First-principles data

S at the Σ13 (510)[001] STGB in bcc Mo, 1 solute atom per 0.76 nm² | r²SCAN (remark: this method missed its lab check) | E_seg at the most favorable segregation site, relative to a substitutional site in bulk Mo (negative if bound) -2.97 eV